Simulation summary

Compound  Space group  Case  Method  κL along c at 300 K (HSE06, phonon BTE) [W/mK]  observed
rhombohedral lithium niobate  No. 161  temperature: 300  HSE06 hybrid DFT  4.95  thermal conductivity = 4.4 W/(m K) (single crystal, along c, 300 K)